Calculations on 2H-WSe2 (P63/mmc) with O on 6.25% of the Se sites (2.0×10²¹ cm⁻³) (bulk layered crystal, periodic array of neutral dopants, at the undoped r2SCAN+rVV10 lattice, no spin-orbit coupling) with HSE06 on r2SCAN+rVV10 geometries (remark: not checked against measurements) yield an electron–dopant coupling strength (RMS matrix element × cell volume, Δk = 1.10 Å⁻¹, 0.03 eV from the CB edge) of 31 eV Å³.

Calculations on the reaction Ga-O-H* + ZrCl4 → Ga-O-ZrCl3* + HCl (next cycle's ligand exchange; following O-H* + GaMe3 → O-GaMe2* + CH4 and then O-GaMe2* + H2O → O-GaMe(OH)* + CH4 and then O-GaMe(OH)* + H2O → O-Ga(OH)2* + CH4; the grafted Ga is bonded to one O and one OH of the surface) on OH-terminated α-cristobalite SiO₂(101) with 4.9 OH nm⁻² as single silanols (1.63 nm² cell) with rev-vdW-DF2//r2SCAN+rVV10 (remark: r2SCAN+rVV10 missed its lab check on barriers; the starting surface has a lower form) yield an E_a (from the adsorbed state) of 0.91 eV, a ΔE‡ relative to separated reactants of -0.60 eV, a reverse barrier from the adsorbed products of 0.02 eV and an overall barrier E_b (biggest climb from any state to a downstream state, up to and including desorption) of 1.17 eV.

With PBEsol on HSE06 geometries, we obtain for Al on In's site next to Zn on In's site in bixbyite In2O3 (space group Ia-3) (charge 0, spin 1/2, on the In site with 6 O at a mean 2.18 Å and the In site with 6 O at a mean 2.19 Å, about C1 symmetry, nucleus: Zn with 4 O at 2.01 to 2.14 Å, part of the defect, 2.65 Å from the atom with the most spin) (remark: a lower, rearranged state exists) a ⁶⁷Zn electric quadrupole coupling e²qQ/h of -20.7 MHz and a net unpaired spin inside the atomic Voronoi polyhedron of 0.014 electrons.

Calculations on the reaction Ni(iPr-amd)2* → Ni(CH3CH(CH2)NC(CH3)NCH(CH3)CH3)(iPr-amd)* + H* on Al/Ni-terminated NiAl(110) precovered with 4.9 C2H5 per nm² (1.64 nm² cell, iPr-amd: N,N'-diisopropylacetamidinate) with optB88-vdW//rev-vdW-DF2 (remark: the same calculation in rev-vdW-DF2 missed its lab check on clean surfaces' barriers; the barrier may be too high, as the path starts above the reactants' lowest state) yield an energy barrier for the surface reaction from the adsorbed initial state of 2.31 eV and a saddle-point energy with respect to the gaseous reactant of 0.96 eV.

Calculations on strontium substituting for zirconium paired with tantalum substituting for zirconium in m-zirconia (charge 0, spin 1/2, about C1 symmetry, nucleus: O with 2 Zr at 2.04 to 2.10 Å, 1 O at 2.09 Å and 1 Sr at 2.38 Å, with the most spin) with r2SCAN on HSE06 geometries (remark: this charge is never the stable one) yield a ¹⁷O quadrupolar coupling constant C_Q of -8.06 MHz and a net unpaired spin inside the atomic Voronoi polyhedron of 0.517 electrons.

With PBEsol on rescaled r2SCAN geometries, we obtain for the bound O–vacancy pair, with the vacancy on the Ta site, in tantalum disilicide (space group #180) (O next to 3 Si, including the vacancy's formation, O taken from H2O with release of H2, removed Ta referred to the pure element) (remark: not checked against measurements) a solution energy E_sol excluding zero-point energy of 4.04 eV and a solution energy with zero-point vibrational energy (ZPVE) evaluated at the r2SCAN level of 3.82 eV.

Calculations on the reaction Si-O + H2S → Si-SH + H-O of one molecule with one Si-O bond in Si₃₂P₄O₇₄ supercell representing PSG with Si/P = 8 (at the bond with the lowest transition state found) with rev-vdW-DF2 on r2SCAN+rVV10 geometries (remark: barely checked against measurements; the glass is a bond-switching model; probably about 0.2 eV too low, to judge by coupled cluster on molecules) yield an E_TS − E(lowest state of the molecule beside the bond) of 1.26 eV.

Calculations on sulfur substituting for nitrogen paired with scandium substituting for aluminum in aluminum nitride (in its lowest form at each charge) with DD-r2SCAN (remark: not checked against measurements) yield a relaxation volume for q = +1, E_F at the VBM of 18.7 Å³, a V_rel (q = +1, E_F = CBM) of 25.7 Å³, a biaxial strain coefficient of the formation energy ((001) plane, tensile strain positive) in charge state +1, Fermi energy at the valence-band maximum of -388 meV/% and a formation energy strain slope, uniaxial tension ∥ [100], q = +1, E_F − E_VBM = 0 of -138 meV/%.

Calculations on an ordered monolayer of the thiol C8H18S (R-SH → RS* + ½ H2, R = octyl) on (110) face of bare copper (3.72 molecules per nm², 1 per cell) with rev-vdW-DF2 (remark: without the metal adatoms that real thiolates bind) yield a gauche defect count of the molecular tails of 0 per cell, a mean count of surface attachment bonds of 2 per molecule and a mean molecule–substrate sulfur–copper bond distance of 2.24 Å.

Calculations on a Si dangling bond (backed by three Si, a model of the Pb1 centre) near the interface of SiO₂ on (001)-oriented Si (structure model 2) (1.1 Å into the Si from interface 2, total charge 0, reaction: Si• + HF → Si-F + H) with r2SCAN+rVV10 (remark: one path at one site in one model; the released atom ends up bonded, not free; an end point may not be fully relaxed; the products have a lower arrangement; not checked against measurements) yield an energy of the final state with respect to the neutral dangling bond plus free HF of -0.48 eV.

Calculations on magnesium substituting for silicon paired with vanadium substituting for silicon in 4H-silicon carbide (4H polytype, charge 0, Cs symmetry, local vibrational mode: the 3rd highest of 3, mostly of atoms other than the defect's Mg, in a phonon gap) with r2SCAN meta-GGA yield a mode KE fraction on one C (2.13 Å from defect Mg) of 0.56, a largest single-atom fractional contribution to the kinetic energy of the mode among 3 nearby silicon atoms of 0.08, a mode kinetic energy fraction on the 2nd-largest contributor of 3 nearby Si atoms of 0.07, a normalised kinetic energy distribution (KED) weight of the Si atom contributing 3rd most to the mode out of 3 nearby of 0.06, a mode KE fraction on one C (2.14 Å from defect Mg) of 0.04 and a KE(defect Mg)/KE(mode) of 0.03.

Calculations on an O atom (bonded to 1 In and 2 Ga; 3.59 Å from the defect) at an O vacancy (charge 0; the missing O was bonded to 1 In, 1 Ga and 1 Zn; nearest metals Ga at 1.7 Å, Zn at 1.7 Å, In at 2.9 Å, Ga at 3.1 Å and Ga at 3.2 Å) in amorphous In-Ga-Zn oxide (In:Ga:Zn = 1:2:1) with r2SCAN meta-GGA (remark: such values missed their lab check; a learned potential made the glass; includes a lasting rearrangement of the glass) yield a C_Q(¹⁷O) of 4.68 MHz and an asymmetry parameter of the nuclear quadrupole interaction of 0.06.

Calculations on one impact of a neutral 15 eV Ar atom on initially bare Si(100), with buckled dimers (p(2×2)), after adding 10.2 Cl per nm² (incident along the normal, aimed at a point 0.1 Å from the highest atom, which is Cl, on a line that passes 0.10 Å from Cl 1.0 Å above the top and 1.68 Å from Si at the top, slab at 0 K, depths below the host's highest atom, negative above it) with r2SCAN molecular dynamics (remark: one trajectory, not a mean) yield an instantaneous slab kinetic energy (t = 611.2 fs) of 3.44 eV.

With r2SCAN+rVV10, we obtain for Ru(EtCp)2 adsorbed on fluorinated rutile SnO2(110), with 4.7 terminal F and 4.7 bridging F per nm² (coverage 0.78 per nm², intact) (remark: the gap nearly closes, so it's sensitive to the cell and method) a nonlocal dispersion component of E_ads of -0.67 eV.

Calculations on Zn₂SnO₄ (P₄₁₂₂) with 3.12% Cl substitution for O (1.5×10²¹ cm⁻³) (periodic array of neutral dopants, site beside 3 Zn and 1 Sn, at the undoped r2SCAN lattice, site symmetry 1, no spin-orbit coupling) with r2SCAN meta-GGA (remark: not checked against measurements) yield an E_F relative to the CB edge (undoped host, rigid bands, equal number of added electrons) of 1.380 eV and a g(E_F) of the undoped host in the rigid-band model at equal electron concentration of 2.2e+21 per eV per cm³.

With r2SCAN ΔSCF on HSE06 geometries, we obtain for an N atom (bonded to 4 Si at 1.69 to 1.85 Å; 4.3 Å from the defect's centre; 3.4 Å into the amorphous Si3N4 from the interface at the N face (000-1) of Al0.25Ga0.75N) at an N vacancy (charge +3; 0.8 Å into the Al0.25Ga0.75N from the interface at the N face (000-1) of Al0.25Ga0.75N) in a stack of Si₃N₄ on polar-face Al₀.₂₅Ga₀.₇₅N (remark: atoms' shifts narrowly missed their lab check; one small model of the interface) a N 1s core-level shift relative to the same atom in the defect-free structure of 1.99 eV.

With HSE06 (partly with r2SCAN force constants) + T-matrix and Boltzmann transport, we obtain for interstitial Na in β-Si3N4 (space group P63/m) (charge +1, no free-carrier scattering, 1e20 defects/cm³, averaged over directions) (remark: the same calculation in r2SCAN missed its lab check on dopants that give free carriers; the defect's scattering is probably a little low; this method makes the pure crystal's conductivity far too high; rough, as an atom is too loosely held to be harmonic) a 200 K lattice thermal conductivity of 233 W/(m K), a 400 K lattice thermal conductivity of 109 W/(m K) and a 600 K lattice thermal conductivity of 70.0 W/(m K).

With r2SCAN meta-GGA, we obtain for MgF2 (space group P42/mnm) (rutile-type structure, in shear on (001) along [010], other stresses relaxed) a Cauchy shear stress τ under 21% shear deformation of 11.5 GPa, a Cauchy shear stress τ under 24.5% shear deformation of 13.2 GPa, a Cauchy shear stress τ under 28% shear deformation of 14.8 GPa, a Cauchy shear stress τ under 31.5% shear deformation of 16.3 GPa, a Cauchy shear stress τ under 33.2% shear deformation of 16.9 GPa and a Cauchy shear stress τ under 35% shear deformation of 17.0 GPa.

With RPBE//rev-vdW-DF2, we obtain for RhO–cyclooctadiene bond scission, RhO(cod)* → RhO* + cod*, on the (100) surface of rhodium (cod: 1,5-cyclooctadiene) (remark: this method puts whole depositions too far uphill) a reaction energy E_rxn, non-interacting separate adsorbates of 1.01 eV.

Calculations on a Si atom (bonded to H and 3 Cl, and to O of the surface) of intact adsorbed SiHCl3 on bare MgO(100) surface (coverage 0.71 per nm²) with PBEsol ΔSCF on r2SCAN+rVV10 geometries (remark: not checked against measurements; a bond of the surface opens) yield a Si 2p3/2 core-level binding energy shift ΔE_B referenced to Si coordinated by H and 3 Cl in the free SiHCl₃ molecule of -2.43 eV.

Calculations on an In atom (neighbours O at 2.05, 2.06, 2.08, 2.12 and 2.57 Å; nearest metal In at 3.04 Å; 2.8 Å from the defect) at an O vacancy with one H 2.8 Å away (charge 0; as H on metal; the missing O was bonded to 1 In and 2 Ga; the metals nearest to the vacant site are Ga at 2.1 Å, In at 2.2 Å, Ga at 2.6 Å, In at 2.8 Å and Ga at 3.2 Å) in amorphous In-Ga-O with In:Ga = 1:5 with LAK on r2SCAN geometries (remark: a learned potential made the glass; this form is never the stable one in HSE06) yield a N_s↑ − N_s↓ in the atom's PAW sphere of 0.019 electrons, a p component of the local spin magnetization in the PAW sphere of 0.013 electrons and a d-projected spin population within the atomic PAW sphere of 0.009 electrons.

Calculations on the reaction Si₃H₈* → SiH₃SiH₂* + SiH₃* on the Ni/Si termination of NiSi(111) precovered by Cp at 1.9 per nm² (1.54 nm² cell) with RPBE//rev-vdW-DF2 yield a reverse barrier height, E_b,rev, from products at infinite separation on the surface of 2.54 eV and a saddle-point energy with respect to the gaseous reactant of 1.41 eV.

With PBEsol ΔSCF on r2SCAN+rVV10 geometries, we obtain for a C atom (bonded to H, 2 C and Pt; one of 3 alike) of intact adsorbed Pt(MeCp)Me3 on pristine CoSi₂(111) terminated by a complete Si–Co–Si triple layer (coverage 0.91 per nm²) (remark: not checked against measurements) a core-level C 1s binding-energy shift (relative to C bonded to H, 2 C and Pt in gaseous Pt(MeCp)Me3, a mean over 3 such atoms, after adding the adsorbate-free surface's work function) of -0.29 eV.

With PBE0-D3(BJ)//ωB97X-D3(BJ), we obtain for the reactant complex (RC) of the protolysis Ir(CH₃O)F₅(g) + CH₃OH(g) → Ir(CH₃O)₂F₄(g) + HF(g) (quartet) (remark: not checked against measurements; strong spin-orbit coupling is left out) an enthalpy at 298 K with respect to the infinitely separated reactants of -13.3 kJ/mol.